Computed values

At the r²SCAN+rVV10 level, Sr2GaGeTe5 in Cmc21 shows an electrons per atom (filled shells, Ga 4s) of 1.2, a band centre from the Fermi level (filled shells, Ga 4s) of -6.93 eV, an electrons per atom (filled shells, Ga 4p) of 1.9, an electrons per atom (filled shells, Ge 4s) of 1.8, a band centre from the Fermi level (filled shells, Ge 4s) of -7.46 eV and an electrons per atom (filled shells, Ge 4p) of 2.2.
According to r²SCAN, SmVO4 in I41/a has an electrons per atom (filled shells, Sm 5d) of 1.1, a band centre from the valence band top (filled shells, Sm 5d) of -2.94 eV, an electrons per atom (filled shells, V 3d) of 2.9, a band centre from the valence band top (filled shells, V 3d) of -3.24 eV, an electrons per atom (filled shells, O 2p) of 4.8 and a band centre from the valence band top (filled shells, O 2p) of -2.14 eV.
At the r²SCAN level, MnAlP in Pnma shows an electrons per atom (filled shells, Mn 3d) of 6.0, a band centre from the Fermi level (filled shells, Mn 3d) of -2.56 eV, an electrons per atom (filled shells, Al 3p) of 2.1, an electrons per atom (filled shells, P 3p) of 3.7 and a band centre from the Fermi level (filled shells, P 3p) of -5.34 eV.
According to r²SCAN, triclinic BaMg₂(BO₃)₂ in P-1, triclinic has an electrons per atom (filled shells, Ba 5p) of 5.9, a band centre from the valence band top (filled shells, Ba 5p) of -10.47 eV, an electrons per atom (filled shells, B 2p) of 1.1, a band centre from the valence band top (filled shells, B 2p) of -4.03 eV, an electrons per atom (filled shells, O 2p) of 5.2 and a band centre from the valence band top (filled shells, O 2p) of -2.42 eV.